NiPtGe [Pm] / PBEsol / theoretical band gap: 0.00 eV